First-principles data

We ran G0W0 from r2SCAN + r2SCAN relaxation energies on an Ag atom occupying a Hf lattice site in ordered Hf$_{0.5}$Zr$_{0.5}$O$_{2}$ (P2$_{1}$, no. 4) (chemically ordered alloy) (remark: less sure for a partly filled d or f shell; the host's gap may be too narrow; a doubtful quasiparticle; not converged with the cell's size; not checked against measurements) and found that its (1+/0) CTL above the VBM is 0.65 eV.
When W on Al's site in alpha-Al2O3 (R-3c) (net spin 1 μB at charge -2 and 0 μB at charge -3) is calculated with HISS (remark: one charge is never the lowest (negative U); a lower state was found; this method missed its lab check), the (2−/3−) CTL above the VBM is 8.32 eV and the (2−/3−) CTL below the CBM is 1.12 eV.